InGa5P6 in P-4m2, neutral Cu interstitial, 24-atom cell, from the pure elements / DFT (PBEsol) / energy of formation: 1.89 eV
Ti₃Cu₄Si₂ in P6̄2m, neutral antisite Ti on the Cu sublattice (9-fold site), periodic cell with 27 atoms / r2SCAN meta-GGA / average outward displacement of the defect's nearest neighbors: 0.063 Å / maximum atomic displacement in the host lattice: 0.107 Å
ZrNb₃Ti₂Ge₄ in Amm2 / DFT (PBEsol) / E_f: -0.69 eV per atom
Bi₂Ge₂O₇ in C2/m / HSE06 hybrid DFT / calculated largest gap near E_F: 3.148 eV / calculated gap between the highest occupied and lowest unoccupied levels: 3.148 eV
CuSbSe in Pmn2₁ / DFT (PBEsol) / elastic Debye temperature θ_D: 219.7 K
Cu₆Al in R3̄m, (0001)-oriented surface, slab thickness = 14.3 Å / BEEF-vdW / DOS near E_F (about ±0.2 eV): 0.333 states/eV per atom
Cd2Zn3O5 in Imm2, Ag substituting for Cd, 1 in 6 / r2SCAN meta-GGA / substitution energy: 2.94 eV
Mg₃ScZr₂ in C2/m, Zr-site Hf (next to 3 Mg, 3 Sc and 6 Zr), 1 in every 12 substituted / HSE06 hybrid DFT / DOS near E_F (about ±0.4 eV): 0.722 states/eV per atom
RbKAg₂Te₂ in P3̄m1, (112̄0)-oriented surface, slab thickness = 7.1 Å / SG4 (remark: doubtful: it includes the strain energy of another functional's geometry) / surface formation energy: 0.32 J/m²
Li₂BaCd₂Ge₂ in R3̄m, Ge-site Pb, 1 in every 8 substituted / DFT-LDA (remark: doubtful: it includes the strain energy of another functional's geometry) / substitution energy: 0.43 eV
ZrTiSn in P4/nmm / HSE12 / DOS near E_F (about ±0.2 eV): 0.612 states/eV per atom
Zr₃Ti₄N₇ in R3̄m, Zr-site vanadium (site 2 of 2), 11.1% V doping / r2SCAN meta-GGA / DOS near E_F (about ±0.4 eV): 0.366 states/eV per atom / spin polarization around the Fermi energy: 0.47 % / net spin magnetization integrated over the cell: 2.113 Bohr magnetons / maximum site-projected spin moment: 1.800 Bohr magnetons
ZrTiPd₂Cu₂In₂ in P4̄m2, Zr-site Sc, 1 in every 4 substituted / N12 / substitution energy: -0.22 eV
CsBr₃ in Pnma, (010)-oriented surface, slab thickness = 13.1 Å / HISS / calculated E_g: 3.98 eV
Mg₂Ru₂P in P4/mbm / r2SCAN meta-GGA / E_f: -0.47 eV per atom
Cs₂Ge₃Te₅ in C2/m, (010)-oriented surface, slab thickness = 4.3 Å / DFT-LDA (remark: doubtful: it includes the strain energy of another functional's geometry) / surface formation energy: 0.25 J/m²
V₅Ru₆Zn in Cmmm, (010)-oriented surface, slab thickness = 12.6 Å / r2SCAN meta-GGA / surface formation energy: 2.85 J/m²
La₅CoSn in P4/mmm, Co-site Ni, 1 in every 4 substituted / r2SCAN meta-GGA / substitution energy: -0.57 eV
SrB₂S₄ in P2/m / DFT (PBEsol) / calculated largest gap near E_F: 2.299 eV / calculated gap between the highest occupied and lowest unoccupied levels: 2.299 eV
ScTi2Ga4 in I4/mmm, neutral Ga vacancy, 28-atom cell, from the pure elements / HSE06 hybrid DFT (remark: doubtful: it includes the strain energy of another functional's geometry) / energy of formation: 2.39 eV
CoCuSn2 in P-6m2 / DFT-LDA / calculated E_g: 0.00 eV
ZrTiSnS₆, sheet / TM / valence band maximum below the vacuum level: 6.56 eV
Mn4FePtNi4 in P4mm, (110) surface, 4.1 Å film / HSE06 hybrid DFT / work function φ: 4.20 eV
In₂MnZnF₆ in Fm3̄m, Zn-site Al, 1 in every 4 substituted / BEEF-vdW (remark: doubtful: the moment doesn't fit the electron count, so bands are partly filled on this k-mesh) / net spin magnetization integrated over the cell: 19.56 Bohr magnetons / maximum site-projected spin moment: 4.546 Bohr magnetons